Computed values

We ran rev-vdW-DF2 on HCO_ads on iridium (100) and found that its shortest C-Ir distance (adsorbate C, surface Ir) is 2.07 angstrom, its shortest O-Ir distance (adsorbate O, surface Ir) is 2.14 angstrom, its C–H bond length in the adsorbate is 1.10 angstrom and its C–O bond length in the adsorbate is 1.40 angstrom.